Compound & Space group & Case & lab value & Theory & Heat of formation [eV atom⁻¹] \\
\hline
TlAlF4 & Cmcm & - & - & DFT-r2SCAN & -3.24 \\
Ho3W2B10 & P2/m & - & - & DFT-PBE & -0.53 \\
Ga3ZnZr6 & Amm2, no. 38 & - & - & DFT-r2SCAN & -0.50 \\
K6Po2Te & I4/mmm, no. 139 & - & - & r2SCAN+rVV10 & -1.11 \\
GaGe2Li4Ni3 & R-3m, no. 166 & - & - & DFT-r2SCAN & -0.31 \\
CaEu4F10 & Immm, no. 71 & - & - & DFT-r2SCAN & -4.11 \\
O3TeZn & Pbca, no. 61 & - & formation enthalpy -717.4 kJ/mol (crystalline) & DFT-r2SCAN & -1.33 \\
C2N2Pd & Cmmm, no. 65 & - & C2N2Pd (phase not stated): formation enthalpy 52.1 kcal/mol (298 K) & HSEsol & 0.36 \\
half-Heusler LiSbZn & - & - & - & DFT-HSE06 & -0.46 \\
RaSi2Zn2 & I4/mmm, no. 139 & - & - & DFT-PBE & -0.21 \\
Rh2Ge & Pnma & - & - & DFT-PBE & -0.45 \\
CoLiSe & Pmma, no. 51 & - & - & DFT-r2SCAN & -0.63 \\
F6K2Sn & C2/m, no. 12 & no spin & - & r2SCAN+U & -2.97 \\
Ca2CrO6Os & R-3, no. 148 & - & - & r2SCAN+U & -2.46 \\
LaO4Pa & P4/mmm, no. 123 & - & - & DFT-r2SCAN & -3.95 \\
MoRhP & P-62m & - & - & DFT-r2SCAN & -0.62 \\
CuPo3ThTl & Cmcm, no. 63 & - & - & r2SCAN+rVV10 & -0.61 \\
F6NbTl & R-3, no. 148 & - & - & DFT-r2SCAN & -3.10 \\
ClFeI4Mo & C2/m, no. 12 & - & - & r2SCAN+U+rVV10 & -0.60 \\
Cs3O4Ta & I-42m, no. 121 & - & - & DFT-r2SCAN & -2.39 \\
CoO6Pt3 & Cmmm, no. 65 & - & - & r2SCAN+U & -0.87 \\
AgF3Li & Pnma, no. 62 & - & - & DFT-r2SCAN & -2.00 \\
CrO6Sr2Ta & I4/m, no. 87 & - & - & DFT-PBE & -2.81 \\
ClRe3S2Te2 & P-1, no. 2 & - & - & r2SCAN+rVV10 & -0.49 \\
Fe5P2Zr & R-3m, no. 166 & - & - & DFT-r2SCAN & -0.52 \\
GeHg2O4 & Fddd, no. 70 & - & - & r2SCAN+U & -1.09 \\
O9Rb6Te2 & C2/c, no. 15 & - & - & DFT-r2SCAN & -1.56 \\
AgF2Tl & P4/mmm, no. 123 & - & - & DFT-r2SCAN & -1.49 \\
Bi2Cs2Ga2O7 & P-3m1, no. 164 & - & - & DFT-r2SCAN & -1.74 \\
ZnBeGe2N4 & P-42m & - & - & r2SCANh & -0.50 \\
Mn3RhN & P-4m2 & - & - & DFT-PBE & -0.28 \\
FeH3K & P6_3/mmc, no. 194 & - & - & DFT-PBE & -0.09 \\